| formula | symmetry | method | bulk modulus [GPa] |
|---|---|---|---|
| orthorhombic V9TiRe2 | Cmmm, orthorhombic | PET-OMat-S (machine-learned potential) | 193 |
| Ag2CdSnSTe3 | Cm | PET-OMat-S (machine-learned potential) | 38 |